DFT results

half-Heusler YNiSb / HSE06 / calculated energy gap: 0.4 eV
ScCr2As2 (I4/mmm, tetragonal) / r2SCAN+rVV10 / formation energy from the elements: -0.5 eV per atom
HfZnP (P21/m) / r2SCAN+rVV10 / D_calc: 9.03 g/cm^3 / decomposition energy ΔEd (compound minus competing phases): 79 meV per atom / cohesive energy: 4.86 eV per atom / density of states at the Fermi energy: 0.34 per eV per atom
CoRhIn2 (Fm-3m, cubic), double counting: fixed, bands: r2scan, kelvin: 600 / r2SCAN+DMFT at 600 K with a fixed double counting / magnetic-ion PDOS normalized to the total DOS at the poorer DMFT gap edge (0 when the gap is absent or determined by a wide band): 0.00 %
YCu5S4 (Pnma) / r2SCAN+rVV10 / D_calc: 5.31 g/cm^3 / decomposition energy ΔEd (compound minus competing phases): 42 meV per atom / cohesive energy: 4.47 eV per atom
Cs4Os2O3Br9 (I4/mmm, tetragonal) / HSE06 / calculated smallest direct gap: 1.61 eV
Pd2SnRuTe6 (P2/m) / r2SCAN+rVV10 / D_calc: 8.13 g/cm^3 / decomposition energy ΔEd (compound minus competing phases): 40 meV per atom / cohesive energy: 3.75 eV per atom / density of states at the Fermi energy: 0.29 per eV per atom
Ba2RuNbO6 (Pm-3m, cubic) / r2SCAN / formation energy from the elements: -2.7 eV per atom
Cu2IrO5 (P1, triclinic) / r2SCAN / maximum on-site magnetic moment: 0.71 Bohr magnetons / net magnetization: 0.13 T / unsigned degree of spin polarisation at EF: 11 %
Sn2GeAs4 (C2/m, monoclinic) / r2SCAN+rVV10 / formation energy from the elements: 0.0 eV per atom
La2MgSnTe6 (P6_3/mmc, hexagonal) / r2SCAN+rVV10 / D_calc: 5.48 g/cm^3 / decomposition energy ΔEd (compound minus competing phases): 220 meV per atom / cohesive energy: 3.90 eV per atom
Mg4VO5 (I4/m, tetragonal) / r2SCAN+U / shear modulus: 129 GPa / elastic modulus (E): 309 GPa
Cu8O11(100) surface (Fdd2, orthorhombic) / r2SCAN / electron work function: 6.6 eV
Y2MnNi2 (Cmce, orthorhombic) / r2SCAN / D_calc: 6.15 g/cm^3 / decomposition energy ΔEd (compound minus competing phases): 14 meV per atom / cohesive energy: 4.45 eV per atom / density of states at the Fermi energy: 0.69 per eV per atom
NaCl-type lanthanum monoantimonide / G0W0 from HSE06 with spin-orbit coupling / E_inv (G0W0, negative for inverted bands): 0.09 eV / class margin from G₀W₀ quasiparticle energies: 0.09 eV / lasting inversion energy from one-shot GW: 0.09 eV
LaCoC2 (Amm2) / r2SCAN / net magnetic moment μ: 0.0 μB/atom